zinc blende gallium phosphide(110) surface, 9.7 Å slab
functional: LDA
surface energy: 1.01 J/m²
experimental value: surface energy 1.9 J/m² (zinc-blende, (110) face)

tetragonal molybdenum disilicide(001) surface, 3.9 Å slab
functional: PET-OMAD-S (machine-learned potential)
surface energy: 2.41 J/m²

MnP-type chromium phosphide, Mn_Cr center, 1 of 16 replaced
functional: r2SCAN
remark: doubtful: it includes the strain energy of another functional's geometry
substitution energy: 0.11 eV

wurtzite indium antimonide(10-10) surface, 16.1 Å slab
functional: PBEsol+D3(BJ)
electron affinity: 4.15 eV
experimental value: InSb (F-43m): electron affinity 4.59 eV (300 K)